Calculated properties

Task: estimate the RPBE//r2SCAN+rVV10 result for the removal of one surface atom as SiH2(g) on initially bare Si(111), with adatoms and rest atoms (2×2), after adsorbing 10.4 H per nm² (1.53 nm² cell) (remark: not checked against measurements; a rebuilt layer, which a real surface needn't reach; an upper bound).
Answer: lowest removal energy found among the sites, with any ligands supplied by the surface 2.44 eV